SrCaI4 in P2/m, -1% biaxial strain in the (100) plane by HSE06+D3 -> lowest optical phonon frequency at Γ (imaginary shown as negative) 35.70 cm⁻¹